{"compound": "N2H4 on Cp-precovered Mo(321) (2.4 Cp/nm²)", "system": "in-plane cell area 1.67 nm²", "method": "rev-vdW-DF2", "remark": "the layer has a lower arrangement that the search missed", "shortest interfacial N–Mo bond, adsorbate N to surface Mo [angstrom]": 2.29, "longest intra-adsorbate N-H bond length [angstrom]": 1.05, "intra-adsorbate N–N bond length [angstrom]": 1.47}